Simulation summary

When a neutral O vacancy (site 4 of 6) in InGa3O6 in Cm (30-atom cell, from the pure elements) is calculated with MACE-MPA-0 (machine-learned potential), the defect formation energy is 4.78 eV.
When a neutral vacancy on the germanium sublattice (V_Ge) (next to 4 Si) in GeSi2 in P3m1, trigonal (36-atom cell, Ge-rich) is calculated with PBEsol (remark: doubtful: it includes the strain energy of another functional's geometry), the defect formation energy is 1.74 eV.